We ran transition-state theory on HSE06-D3(BJ)//r²SCAN+rVV10 (no better than guessing on published processes) on the initial uptake of (ethylcyclopentadienyl)(pyrrolyl)ruthenium with no inhibitor on Cu2O(100) (native Cu oxide model, 5.6 bridging OH/nm²) vs. a-SiO2 (4.1 OH/nm²) (precursor pressure at the surface 10 Pa) (remark: r2SCAN+rVV10 missed its lab check on sticking probabilities; first steps on ideal surfaces, not a film's selectivity; one patch of a glass that a learned potential made; the slab has a lower form; this approach missed its lab check on selectivity; uptake on SiO2 is rough; uptake on oxidised Cu may be too high) and found that its log10 of the uptake rate on oxidised Cu over that on SiO2 (350 °C) is -4.2.